{"compound": "Co diffusion along the Σ13 (320)[001] symmetric tilt grain boundary in fcc Cu", "method": "RPBE", "remark": "the same calculation in r2SCAN missed its lab check; may depend on the cell's width", "Em of the substitutional Co–Cu vacancy pair along [2-30] [eV]": 0.62, "Em(Co_i) along [2-30], interstitial or interstitialcy [eV]": 1.17}